3C-SiC (F-43m), Ta on C's site, charge +1, Ta relaxed off the site, no free-carrier scattering, 1e20 defects/cm³; HSE06 (partly with r2SCAN force constants) + T-matrix and Boltzmann transport (remark: the same calculation in r2SCAN missed its lab check on dopants that give free carriers; the defect's scattering is probably a little low; from a small supercell, whose images affect the defect strongly); mean phonon relaxation rate due to defect scattering at 2 THz 5.2 ns⁻¹; mean phonon relaxation rate due to defect scattering at 3 THz 120 ns⁻¹; mean phonon relaxation rate due to defect scattering at 4 THz 700 ns⁻¹; mean phonon relaxation rate due to defect scattering at 6 THz 110 ns⁻¹; mean phonon relaxation rate due to defect scattering at 8 THz 230 ns⁻¹; mean phonon relaxation rate due to defect scattering at 12 THz 160 ns⁻¹